[r2SCAN] FeIr₂Rh (I4̄m2), at 6 GPa: near-Fermi-level density of states (DOS, window half-width ≈ 0.2 eV) = 0.693 states/eV per atom, average v_F = 4.078 10⁵ m/s, spin polarization near the Fermi level = 8.14 %, maximum local spin moment = 3.219 μ_B
[r2SCAN] CSi₂Ge₃ (Imm2): near-Fermi-level density of states (DOS, window half-width ≈ 0.2 eV) = 0.025 states/eV per atom
[LDA+SOC] TaRhNi (P6₃/mmc) (remark: doubtful): near-Fermi-level density of states (DOS, window half-width ≈ 0.2 eV) = 0.462 states/eV per atom
[r2SCAN] Mg₆LaHf (P4/mmm): near-Fermi-level density of states (DOS, window half-width ≈ 0.2 eV) = 0.508 states/eV per atom
[LDA] ZrNi₂Cd₃ (P6/mmm): near-Fermi-level density of states (DOS, window half-width ≈ 0.2 eV) = 0.762 states/eV per atom
[PBEsol] Mn₂Ge (P6₃/mmc): near-Fermi-level density of states (DOS, window half-width ≈ 0.2 eV) = 0.936 states/eV per atom, spin polarization near the Fermi level = -19.95 %, maximum local spin moment = 2.165 μ_B
[LDA (VWN)] HgO (R3m), on the lattice of CdO: near-Fermi-level density of states (DOS, window half-width ≈ 0.2 eV) = 0.109 states/eV per atom
[HSE06] Zr₂AuZn (Pmmm): near-Fermi-level density of states (DOS, window half-width ≈ 0.2 eV) = 0.616 states/eV per atom, average v_F = 5.840 10⁵ m/s, G_VRH = 45.78 GPa, Young's modulus (Voigt–Reuss–Hill average) = 121.8 GPa, Voigt-Reuss-Hill Poisson ratio ν_VRH = 0.331, v_L (polycrystal) = 4.318 km s⁻¹